PBEsol+DMFT at 600 K gives orthorhombic Cr$_2$SiO$_4$ (Fddd) a share of the density of states projected onto magnetic ions at the poorer edge of that gap of 79 %.